Simulation summary

Formula & Symmetry & Case & Functional & Energy relative to the unstrained structure [meV atom⁻¹] & ⟨σ∥⟩ (tension positive) [GPa] \\
\hline
KNa2POS3 & Cm & +4.5% biaxial strain in the (001) plane & MACE-MPA-0 (machine-learned potential) & 1.940 & 0.213 \\